Computed values

## La2O2S [Pnnm]
DFT-r2SCAN results
magnetic moment per atom: 0.00 μB per atom

## BaCa(CO3)2 [P6_3/m]
DFT-r2SCAN results
magnetic moment per atom: 0.00 μB per atom

## Cd3MnTe4 [Pmm2]
r2SCAN+rVV10 results
magnetic moment per atom: 0.00 μB per atom

## PH5Cl4 [Cc]
r2SCAN+D4 results
magnetic moment per atom: 0.00 μB per atom

## Cs2FeF6 [I4/mmm]
r2SCAN+U results
remark: the magnetic order is undecided
magnetic moment per atom: 0.44 μB per atom

## NaAg2CuF6 [Fm-3m]
DFT-r2SCAN results
magnetic moment per atom: 0.00 μB per atom

## TlGaSnSe4 [I222]
DFT-r2SCAN results
magnetic moment per atom: 0.00 μB per atom

## FeCo3 [Pm-3m]
DFT-PBE results
magnetic moment per atom: 1.85 μB per atom

## LiCr2O4 [P2_1/c]
PBE+U results
magnetic moment per atom: 0.71 μB per atom

## CsC8P [Pnma]
r2SCAN+rVV10 results
magnetic moment per atom: 0.00 μB per atom

## Th3Pt3As4 [P3m1]
r2SCAN+rVV10 results
magnetic moment per atom: 0.00 μB per atom

## AlV5O10 [P-1]
r2SCAN+U results
magnetic moment per atom: 0.50 μB per atom

## KCu3O4 [P4/mmm]
r2SCANh results
magnetic moment per atom: 0.00 μB per atom

## Ba3Ca3TlBi2 [P-62m]
r2SCAN+rVV10 results
magnetic moment per atom: 0.11 μB per atom

## Sr3Mn2O8 [R-3m]
DFT-r2SCAN results
magnetic moment per atom: 0.00 μB per atom

## K3LiPd2O6 [C2/m]
DFT-PBE results
magnetic moment per atom: 0.00 μB per atom